Computed values

| Formula | System | Theory | Remark | Result |
|---|---|---|---|---|
| H-covered Ge(111) with one adatom bound to each topmost Ge | etch step (*Ge)SiH3 + H2O(g) → *GeH + SiH3(OH)(g) (H2O breaking the last Si-Ge back bond), 1.25 nm² surface cell | r2SCAN+rVV10 | - | zero-point vibrational energy (ZPVE) correction to the barrier height from the adsorbed state 0.02 eV; ΔZPE (separated reactants → TS) 0.09 eV; ΔZPE for reactant adsorption 0.07 eV; zero-point vibrational energy (ZPVE) correction to the reaction energy, with reactants and products at infinite separation -0.01 eV |
| α-quartz SiO<sub>2</sub> (10-10) slab, vicinal silanol coverage 7.6 nm⁻² | etch step (*O)2SiF2 + HCl(g) → (*O)SiClF2 + *OH (HCl breaking the Si-O back bond; once the site has reacted with 1 HF), 1.31 nm² surface cell | r2SCAN+rVV10 | - | zero-point vibrational energy (ZPVE) correction to the barrier height from the adsorbed state 0.04 eV; ΔZPE (separated reactants → TS) 0.09 eV; ΔZPE for reactant adsorption 0.05 eV; change in zero-point energy from the separated reactants to the product 0.13 eV |
| Si(100)-(2×1), with one Cl on each dimer atom | etch step (*Si)2(*SiCl)SiCl + H(g) → (*Si)(*SiCl)SiHCl + *Si• (H• breaking the Si-Si back bond), 1.18 nm² cell | r2SCAN+rVV10 | the saddle may be that of another motion | ΔE<sub>ZPE</sub> for the barrier measured from the adsorbed state 0.01 eV; ΔZPE of the transition state relative to the separated reactants 0.03 eV |